Simulation summary

C4H12P10S8 in P-1, triclinic, pressurized to 2 GPa
functional: N12
electron band mass: 1.42 m0

HfWO4 in P4/nmm, +2% biaxial strain in the (001) plane, other dimensions held
functional: DFT (LDA)
density of states within about 0.4 eV of the Fermi energy: 0.681 states/eV per atom

Mg3ZnO4 in Cmmm
functional: DFT-HSE06
ΔE_f: -2.45 eV/atom

Cu2SiSe3 in P2_1/c, monoclinic, biaxial ε_∥ = +0.75%, (001) plane
functional: DFT-PBEsol
calculated lowest direct band-gap energy E_dir: 0.832 eV

CdHfF6 in P4/mmm, tetragonal, 67% unlike-species pairs, P4/mmm ordering
functional: r²SCANh
calculated VBM–CBM gap: 6.16 eV

1T-SiTe2 in P-3m1, +3% uniaxial strain along [11-20]
functional: r²SCAN+D3(BJ)
average Poisson strain: -1.105 %

ordered BaCl1.5Br0.5 in P-3m1, trigonal
functional: SevenNet-0 (machine-learned potential)
remark: without LO-TO splitting
maximum zone-center phonon frequency (no LO-TO splitting): 189 cm^-1

Nb2MnFeIr2Al2 in P-4m2, tetragonal, biaxial ε_∥ = +0.75%, (001) plane
functional: HISS
remark: doubtful: the cells may be in different spin or electronic states, so their differences needn't come from the stated change
magnetization M: 0.12 μ_B/atom